First-principles data

r²SCAN gives interstitial fluorine at the coincidence interface joining the (110) face of tetragonal MoSi2 to the tantalum-terminated (0001) face of TaN in the WC structure (0.71 nm² of interface per solute atom, surface cell ratio 4:9, relative rotation 0.1°, residual TaN strain 2.8% / 2.5%) (remark: not checked against measurements; an idealized interface, with no sites tried inside the TaN) an interstitial segregation energy from bulk MoSi2 at the lowest-energy segregation site (negative if exothermic) of -4.12 eV.

RPBE+D4 predicts that interstitial H at the coincidence interface of tetragonal MoSi2(110) with two sheets of graphene (one solute atom per 0.71 nm², matched at 4:13 surface cells, rotated by 13.9°, graphene strained by 2.1% and 1.8%) (remark: not checked against measurements; an idealized interface, with no sites tried inside the graphene) has an interstitial segregation energy from bulk MoSi2 at the lowest-energy segregation site (negative if exothermic) of -1.11 eV.

RPBE gives interstitial B at the coincidence interface of tetragonal MoSi2(110) with β-Si3N4(0001) (0.53 nm² of interface per solute atom, surface cell ratio 3:1, relative rotation 29.9°, residual Si3N4 strain 3.1% / 2.8%) (remark: not checked against measurements; an idealized interface, with no sites tried inside the Si3N4) an interstitial segregation energy from bulk MoSi2 at the lowest-energy segregation site (negative if exothermic) of -3.19 eV.

RPBE predicts that interstitial boron at the (114)/[1-10] symmetric tilt boundary in MoSi2 (C11b structure) (area per solute atom of 0.81 nm²) (remark: not checked against measurements) has an interstitial segregation energy from bulk MoSi2 at the lowest-energy segregation site (negative if exothermic) of -1.69 eV.

r²SCAN predicts that interstitial N at the metastable form of the coincidence interface of tetragonal MoSi2(110) with O-terminated α-quartz SiO2(0001) (most stable interstitial site, one solute atom per 1.59 nm², matched at 9:7 surface cells, rotated by 19°, SiO2 strained by 4.4% and 4%) (remark: not checked against measurements; an idealized interface, with no sites tried inside the SiO2; the partner has distorted; the clean interface may be only metastable; may not be fully relaxed; the host has moments that may be an artifact) has an E_seg relative to a bulk MoSi2 interstitial site (negative = bound) of -4.50 eV.

PBEsol predicts that interstitial B at the coincidence interface of tetragonal MoSi2(110) with Si-terminated 3C-SiC(111) (one solute atom per 0.71 nm², matched at 4:9 surface cells, rotated by 0.1°, SiC strained by -2% and -2.3%) (remark: not checked against measurements; an idealized interface, with no sites tried inside the SiC) has an interstitial segregation energy from bulk MoSi2 at the lowest-energy segregation site (negative if exothermic) of -1.68 eV.

PBEsol gives interstitial O at the coincidence interface of tetragonal MoSi2(110) with N-terminated wurtzite AlN(000-1) (0.71 nm² of interface per solute atom, surface cell ratio 4:9, relative rotation 0.1°, residual AlN strain -2.8% / -3.1%) (remark: not checked against measurements; an idealized interface, with no sites tried inside the AlN) an interstitial segregation energy from bulk MoSi2 at the lowest-energy segregation site (negative if exothermic) of -4.19 eV.

RPBE predicts that interstitial N at the coincidence interface of tetragonal MoSi2(110) with Ti(0001) (1 solute per 0.71 nm², 4:9 surface unit cell match, twist angle 0.1°, Ti strain 2.8% and 2.5%) (remark: not checked against measurements; an idealized interface, with no sites tried inside the Ti) has an interstitial segregation energy from bulk MoSi2 at the lowest-energy segregation site (negative if exothermic) of -5.10 eV.

PBEsol predicts that interstitial H at the coincidence interface of tetragonal MoSi2(110) with Ru(0001) (1 solute per 1.24 nm², 7:19 surface unit cell match, twist angle 4.2°, Ru strain 1.6% and 1.3%) (remark: not checked against measurements; an idealized interface, with no sites tried inside the Ru) has an interstitial segregation energy from bulk MoSi2 at the lowest-energy segregation site (negative if exothermic) of -0.99 eV.

r²SCAN gives tetragonal MoSi2(110)/TiN(111) CSL heterointerface (Ti-terminated TiN) with interstitial N (0.71 nm² of interface per solute atom, surface cell ratio 4:9, relative rotation 0.1°, residual TiN strain 0.9% / 0.6%) (remark: not checked against measurements; an idealized interface, with no sites tried inside the TiN) an interstitial segregation energy from bulk MoSi2 at the lowest-energy segregation site (negative if exothermic) of -3.84 eV.

PBEsol gives interstitial H at the coincidence interface of tetragonal MoSi2(110) with bcc Ta(110) (one solute atom per 1.06 nm², matched at 3:7 surface cells, rotated by 24.7°, Ta strained by 1.4% and -3.1%) (remark: not checked against measurements; an idealized interface, with no sites tried inside the Ta) an interstitial segregation energy from bulk MoSi2 at the lowest-energy segregation site (negative if exothermic) of -1.53 eV.